Calculations on gaseous TiEtCl (name: chloro(ethyl)titanium) with r2SCAN-D4//ωB97X-D3(BJ) (remark: not checked against measurements; not a one-electron transition, so may not be a spectrum's first strong band) yield a vertical ionization energy of 7.06 eV. With CCSD(T)//ωB97X-D3(BJ), we obtain for gaseous SiHI (name: iodosilylene) a vertical ionization energy of 8.99 eV and an adiabatic ionization energy of 8.77 eV.